Calculated properties

According to PBE+U, Pb2V2O7 (lead pyrovanadate) (space group Imma) has a formation enthalpy of -2.00 eV per atom. Experiment gives Pb2V2O7 (P21/c) a formation enthalpy of -2133 kJ/mol, or -2.01 eV/atom (298 K).